{"compound": "Fe₂CuKO₄", "space_group": "#7", "method": "r²SCAN", "largest atomic moment [μB]": 3.49, "magnetisation [T]": 0.00, "lead of parallel spins over the best other order [meV per magnetic atom]": -366}
{"compound": "TcZnCu₂O₆", "space_group": "#65", "method": "r²SCAN", "largest atomic moment [μB]": 1.28, "magnetisation [T]": 0.11, "size of the spin polarisation at Fermi level [%]": 96, "lead of parallel spins over the best other order [meV per magnetic atom]": -46}
{"compound": "Mn₄NCl₅", "space_group": "#82", "method": "r2SCAN+U", "largest atomic moment [μB]": 3.92, "magnetisation [T]": 0.00, "lead of parallel spins over the best other order [meV per magnetic atom]": -72}
{"compound": "NdAc3Fe4O12", "space_group": "P42/mmc", "method": "r2SCAN+U", "remark": "4f moments left out", "largest atomic moment [μB]": 3.90, "magnetisation [T]": 0.00, "lead of parallel spins over the best other order [meV per magnetic atom]": -270.8}
{"compound": "VCrTeBr₃", "space_group": "#25", "method": "r2SCAN+U+rVV10", "remark": "the magnetic order is undecided", "largest atomic moment [μB]": 3.37, "magnetisation [T]": 0.44, "size of the spin polarisation at Fermi level [%]": 91, "lead of parallel spins over the best other order [meV per magnetic atom]": 2.2}
{"compound": "GdKTe₂", "space_group": "#166", "method": "GGA-PBE", "largest atomic moment [μB]": 6.92, "magnetisation [T]": 0.00, "lead of parallel spins over the best other order [meV per magnetic atom]": -5}
{"compound": "BiEuLi", "space_group": "#62", "method": "r2SCAN+rVV10", "largest atomic moment [μB]": 6.92, "magnetisation [T]": 1.00, "lead of parallel spins over the best other order [meV per magnetic atom]": 8}
{"compound": "PtIr₂Fe₂Mn", "space_group": "#123", "method": "GGA-PBE", "largest atomic moment [μB]": 2.93, "magnetisation [T]": 0.00, "size of the spin polarisation at Fermi level [%]": 0.0, "lead of parallel spins over the best other order [meV per magnetic atom]": -117}